With r2SCAN + transition-state theory with a kT/h prefactor, we obtain for a regular O atom near the interface of SiO2 on the polar faces of 4H-SiC (0.9 Å into the amorphous SiO2 from interface 1, the Si face, (0001), of 4H-SiC against SiO2, total charge +1, reaction: H in a bond of the channel → H on the interface's O) (remark: one path at one site in one model; the reactants have a lower arrangement; not checked against measurements) a log10(k$_f$/s⁻¹) with zero-point energy correction at 125 °C of 8.2 and a log10(k$_f$/s⁻¹) with zero-point energy correction at 400 °C of 10.4.
With HISS + transition-state theory with a kT/h prefactor, we obtain for a dangling bond on a Ge atom bound to three Si atoms in the vicinity of the unstrained Si$_{0.75}$Ge$_{0.25}$(001)–SiO$_2$ interface (0.5 Å into the Si0.75Ge0.25 from interface 2, total charge 0, reaction: Ge• + HF → Ge-F + H) (remark: one path at one site in one model; not checked against measurements) a log10(k$_f$/s⁻¹) with zero-point energy correction at 125 °C of -11.8, a log10(k$_f$/s⁻¹) with zero-point energy correction at 400 °C of -1.4, a log10(k$_{rev}$/s⁻¹) with zero-point energy correction at 125 °C of 4.8 and a log10(k$_{rev}$/s⁻¹) with zero-point energy correction at 400 °C of 8.3.